First-principles data

At the DFT-HSE06 level, Ba3Si2As4 (C2/c) shows a complexity factor of the electrons in HSE06 of 1.5, an electron mass in HSE06, in the lightest direction of 0.27 mₑ, an electron mass in HSE06, in the heaviest direction of 2.12 mₑ, a least vertical distance from the electrons' band to the next, near its edge, in HSE06 of 0.13 eV, an assured complexity factor of the electrons in HSE06 of 1.5 and an assured density-of-states mass of the electrons in HSE06 of 0.55 mₑ.
According to HSE06+D3, orthorhombic Cu2Se2SnTe (Cmc21, No. 36) has a theoretical band gap of 0.72 eV.
According to DFT-r2SCAN, Ta4MoFe (P-3m1) has a shear modulus of 66 GPa and a Young's modulus of 178 GPa.
At the perturbation theory (r2SCAN) level, BaSiP2 (C2/c) shows an electronic permittivity, as AMSET was given it of 8.3.
According to DFT-r2SCAN, the (010) surface plane of orthorhombic Ag3MgSn (Cmcm, No. 63) has a surface energy of 0.74 J/m2.
At the r2SCAN+U level, Cs3VF8 (P63mc) shows a static dielectric constant of 8.6.
According to DFT-r2SCAN, CuPt-ordered AlAs2Ga (R3m, No. 160) has a lattice thermal conductivity in r2SCAN at 300 K in the best direction of 46.25 W/(m K).
At the DFT-PBEsol level, cubic BaMoO3 shows a shear modulus of 98 GPa and a Young's modulus of 253 GPa. In experiments on it, the shear modulus is 94 GPa (cubic perovskite).